DFT results

We ran hybrid DFT (HSE06) on a complex of substitutional magnesium on the zirconium site and substitutional niobium on the zirconium site (Mg_Zr–Nb_Zr) in monoclinic O2Zr (charge -2, spin 1/2, about C1 symmetry, nucleus: Zr with 7 O at 2.06 to 2.28 Å, 3.44 Å from the atom with the most spin) (remark: hardly checked against measurements for such a metal; the isotropic part is numerically unsure by about 3 MHz; the isotropic part lacks core polarization) and found that its zirconium-91 principal hyperfine coupling (smallest in magnitude) is -10.0 MHz, its zirconium-91 principal hyperfine coupling (intermediate in magnitude) is -11.0 MHz and its ⁹¹Zr principal hyperfine coupling constant of largest magnitude is -12.0 MHz.